Simulation summary

Q: What does r2SCAN give for a neutral hafnium-on-palladium antisite defect in Hf$_2$ZrPd$_4$Si$_4$ (C2/m) (33-site supercell)?
A: The average outward breathing displacement of the defect's nearest neighbours is 0.099 Å and the maximum host-atom displacement Δr$_{max}$ is 0.177 Å.

Q: What does r2SCAN give for the (1 0 0) facet of Ni$_2$Cu$_{13}$ (P$\bar{1}$) (8.1 Å thick film)?
A: The density of states N(E) averaged over approximately E$_F$ ± 0.2 eV is 0.440 states/eV per atom.

Q: What does HSE06+D3(BJ) give for Cl substituting for Se (site 3 of 7) in InGa7TeSe7 (P3m1) (1 in 21) (remark: doubtful)?
A: The total magnetization of the cell is 1 Bohr magnetons.

Q: What does EV93 give for the (0 1 0) facet of Ba$_2$CaNbO$_6$ (C2/m) (5.9 Å thick film)?
A: The density of states N(E) averaged over approximately E$_F$ ± 0.2 eV is 0.936 states/eV per atom.

Q: What does r2SCAN+rVV10 give for an ultrathin sheet of CoO$_8$Cl$_2$?
A: The E$_{vac}$ − E$_{CBM}$ is 5.8 eV.

Q: What does TM give for a substitutional zirconium impurity at the niobium site (3-fold site) in Nb$_3$GaC$_2$ (P6$_3$/mmc) (1 out of 24)?
A: The density of states N(E) averaged over approximately E$_F$ ± 0.4 eV is 0.321 states/eV per atom.

Task: estimate the r2SCAN result for the (1 0 1) facet of BaMgAu (P4/nmm) (4.0 Å thick film).
Answer: nearest-neighbor distance averaged over all atoms 2.821 Å, distance between the top and bottom atomic planes of the slab 3.086 Å and minimum nearest-neighbour distance 2.652 Å

Q: What does MS-B86bl give for the (100) surface of Np (P4/nmm) (6.8 Å film)?
A: The work function Φ is 3.3 eV.

Task: estimate the r2SCAN+rVV10 result for SnGeTe$_2$ (Cmcm).
Answer: ΔE$_f$ -0.1 eV atom⁻¹

Q: What does PBEsol give for RbScGeCl₆ (P312, #149)?
A: The bulk modulus is 17 GPa.

Q: What does PET-OMAD-S (machine-learned potential) give for V3Ru3Ga2 (R3m)?
A: The mean atomic volume is 13 Å³ per atom.

Task: estimate the HSE06 result for a substitutional thallium impurity at the tin site in RbSnCl$_3$ (rubidium tin trichloride) (R$\bar{3}$) (doped with 25% thallium).
Answer: calculated largest E$_g$ near the Fermi energy 2.195 eV, calculated gap between the highest occupied and lowest unoccupied levels 0.934 eV, total magnetization of the cell 1 Bohr magnetons and maximum local spin moment 0.358 Bohr magnetons

Q: What does LDA give for a neutral tin vacancy in Cs$_2$SnHgBr$_6$ (Fm$\bar{3}$m) (40 atoms per supercell, pure elements as reference) (remark: doubtful)?
A: The defect formation energy is 1.2 eV.

Task: estimate the rSCAN result for V$_8$Ga$_2$PbSi (I4/mmm).
Answer: calculated E$_g$ 0.0 eV

Q: What does PBEsol give for the (0 1 0) facet of TaMo (C2/m) (6.8 Å thick film)?
A: The density of states N(E) averaged over approximately E$_F$ ± 0.2 eV is 1.073 states/eV per atom.

Task: estimate the PBEsol result for the (001) surface of RuBiO4 (P21/c) (7.3 Å film).
Answer: nearest-neighbor distance averaged over all atoms 1.943 Å, distance between the top and bottom atomic planes of the slab 6.535 Å and minimum nearest-neighbour distance 1.807 Å

Task: estimate the HSE06 result for the (11-20) surface of InGaO2 (R-3m) (4.5 Å film).
Answer: calculated E$_g$ 0.2 eV

Task: estimate the PBEsol result for the (11$\bar{2}$0) facet of PtNiAl$_3$ (P3m1) (4.1 Å thick film).
Answer: work function Φ 4.7 eV

Task: estimate the OFR2 result for Ni$_3$Si$_4$ (R$\bar{3}$m).
Answer: density of states N(E) averaged over approximately E$_F$ ± 0.2 eV 0.314 states/eV per atom

Task: estimate the HSE06 result for the (1 1 0) facet of CaMg$_5$Y$_4$ (P4/mmm) (10.7 Å thick film).
Answer: work function Φ 3.5 eV

Q: What does PET-OMAD-S (machine-learned potential) give for RhPt$_2$Sn$_4$ (R$\bar{3}$m)?
A: The mean atomic volume is 21 Å³ per atom.

Task: estimate the HSEsol+SOC result for the (100) surface of IrGa2O6 (Pnnm) (9.0 Å film).
Answer: work function Φ 7.6 eV

Task: estimate the r2SCAN result for MnFePd$_3$Ni$_3$ (P4mm).
Answer: density of states N(E) averaged over approximately E$_F$ ± 0.4 eV 0.584 states/eV per atom, spin polarization ratio near the Fermi energy -45.57 % and maximum local spin moment 3.860 Bohr magnetons

Q: What does OFR2 give for Ca$_2$IrRhZn$_4$ (Amm2)?
A: The calculated E$_g$ is 0.0 eV.

Task: estimate the PBEsol result for a substitutional sulfur impurity at the tellurium site (site 2 of 2) in Pd$_{13}$Te$_3$ (Fd$\bar{3}$m) (1 out of 6).
Answer: substitutional energy 0.8 eV

Task: estimate the EV93 result for the (1 0 0) facet of NbNi$_2$Al$_5$ (I4/mmm) (5.9 Å thick film).
Answer: work function Φ 4.1 eV

Q: What does HSE06 give for Co$_4$CuGa$_5$ (P4/mmm) (remark: doubtful: it includes the strain energy of another functional's geometry)?
A: The ΔE$_f$ is -0.1 eV atom⁻¹.

Task: estimate the HSE06 result for the (10$\bar{1}$0) facet of Sr$_2$MgS$_3$ (P$\bar{3}$m1) (14.0 Å thick film).
Answer: nearest-neighbor distance averaged over all atoms 2.689 Å, distance between the top and bottom atomic planes of the slab 12.72 Å and minimum nearest-neighbour distance 2.416 Å

Task: estimate the B3LYP result for In$_7$P$_6$Sb (R3m).
Answer: calculated gap between the highest occupied and lowest unoccupied levels 0.141 eV

Task: estimate the LDA result for the (001) surface of MgAgCu (P4/nmm) (10.0 Å film).
Answer: calculated E$_g$ 0.0 eV

Task: estimate the MS-PBEl result for the (1 1 0) facet of CsZnInP$_2$ (C2/m) (11.9 Å thick film) (remark: doubtful: it includes the strain energy of another functional's geometry).
Answer: surface formation energy 0.4 J/m2

Task: estimate the PBEsol result for a neutral O vacancy (site 3 of 6) in Na4NiTeO6 (P-1) (48-atom cell, from the pure elements).
Answer: defect formation energy 3.1 eV